Simulation summary

At the HSE06 level, tetragonal Ge2 La1 Pt2 (space group I4/mmm) shows a density of states within about 0.2 eV of the Fermi level of 0.460 states/eV per atom.